Computed values

rVV10 gives VS₃ [P1̄, triclinic] a longest V bond length in the first coordination shell of 2.628 angstrom.

r²SCAN gives calcium metavanadate (CaV₂O₆) [C2/m, monoclinic] (biaxial ε∥ = -1.2%, (001) plane) a longest V bond length in the first coordination shell of 2.001 angstrom and a strain perpendicular to the (001) plane of 1.034 %.